Simulation summary

MACE-MPA-0 (machine-learned potential) run on FePbSi (Ima2, #46) (remark: not the ground state) finished: energy of formation = 0.34 eV/atom